## W(110) with half a monolayer of O adsorbed at three-fold hollows in a (2×1) pattern, C atom (in C2H6N; bonded to 3 H and N; one of 2 alike) of the adsorbed product of the step Hf(NMe2)4 → Hf(NMe2)3* + NMe2*, coverage 0.88 × 10¹⁴ cm⁻²
r2SCAN ΔSCF on r2SCAN+rVV10 geometries results
remark: its lab check passed, but had no case like this; the product may have lower forms
C 1s core-level binding energy (CLBE, Fermi-level reference, aligned to one measured peak): 285.24 eV

## V_O+N near the SiO2-on-Si(001) interface (model 3), a-SiO2 side of interface 1, d = 1.8 Å
r²SCAN results
remark: one site in one model; includes a wider rearrangement of the stack; its depth differs with its charge; not checked against measurements
binding energy Eb with respect to a free N atom (EF at the Si VBM, Eb > 0 if bound): 6.80 eV